[HSE06@PBE] CaH₂O₂, atomically thin sheet: electron affinity = 0.99 eV